Calculated properties

crystal & symmetry & case & functional & remark & ¹²¹Sb principal hyperfine coupling constant of smallest magnitude [MHz] & ¹²¹Sb principal hyperfine coupling constant of intermediate magnitude [MHz] & largest-magnitude principal value of the ¹²¹Sb hyperfine tensor [MHz] \\
\hline
rutile SnO2 & P42/mnm & N on O's site next to Sb on Sn's site, charge +1, spin 1/2, about Cs symmetry, nucleus: Sb with 5 O at 1.98 to 2.01 Å and 1 N at 2.07 Å, part of the defect, 2.07 Å from the atom with the most spin & DFT-HSE06 & the isotropic part lacks core polarization & -234 & -238 & -265 \\